When ZrHf3TaCo (No. 44) is calculated with r²SCAN, the magnetic moment per atom is 0.1 μ_B/atom. We ran rVV10 on a 2D sheet of ZnMoF6 (No. 12) (1 ML) and found that its magnetic moment per atom is 0.2 μ_B/atom. When a (100) slab of CaMnSb2 (No. 129) (6.4 Å thick film) is calculated with PBEsol+SOC (remark: not the ground state), the magnetic moment per atom is 0.6 μ_B/atom. We ran r²SCAN on TaMoFe4 (P-3m1) and found that its magnetic moment per atom is 1.3 μ_B/atom. We ran HSE06 on a (110) slab of MgMnAu2 (No. 123) (4.5 Å thick film) and found that its magnetic moment per atom is 1.2 μ_B/atom. When a (010) surface slab of Y3FeAg (ca. 8 Å thick, in the ordered crystal's own setting, outermost Ag sites occupied by Au) is calculated with HSE06, the magnetic moment per atom is 0.1 μ_B/atom. We ran r²SCAN on the (001) surface of CeSF (P4/nmm) (13.8 Å film) and found that its magnetic moment per atom is 0.3 μ_B/atom. When K2NiCl4 (No. 139) is calculated with PBEsol+SOC, the magnetic moment per atom is 0.1 μ_B/atom. We ran PBEsol on Fe2Pt6Ni (No. 69) and found that its magnetic moment per atom is 1.0 μ_B/atom. When MnPd2Au3Ni6 (No. 25) is calculated with PBEsol (remark: doubtful), the magnetic moment per atom is 0.6 μ_B/atom. When the (100) surface of Co3Ga (I4/mmm) (5.4 Å film) is calculated with r2SCAN+rVV10, the magnetic moment per atom is 1.3 μ_B/atom. We ran HSE06 on Co3Ni5 (No. 10) and found that its magnetic moment per atom is 1.2 μ_B/atom. When Ta2VO6 (No. 162) is calculated with PBEsol, the magnetic moment per atom is 0.3 μ_B/atom. When KGdPdO3 (No. 12) is calculated with TASK, the magnetic moment per atom is 1.2 μ_B/atom. When Ta2CrSe6 (No. 12) is calculated with HSE06, the magnetic moment per atom is 0.3 μ_B/atom. We ran HSE06 on MnCu3Al4 (No. 123) and found that its magnetic moment per atom is 0.4 μ_B/atom.